DFT results

EuI2 in Pnma was studied in r2SCAN+rVV10 and PBEsol+U, where its vibrational frequency with the highest IR intensity equals 96 cm-1, its IR intensity of the most intense mode equals 55.5 km/mol, its ΣI_IR equals 181 km/mol and its highest infrared-active longitudinal optical mode frequency equals 128 cm-1. Within r2SCAN, ZnAlPSe in R3m is found to have an electron Fröhlich coupling constant of 0.461, a polaron binding energy for electrons of 19 meV, an electron polaron mass of 0.40 mₑ, a Fröhlich α (holes) of 0.589, a polaronic binding energy of a hole of 25 meV and a hole polaron effective mass of 0.68 mₑ.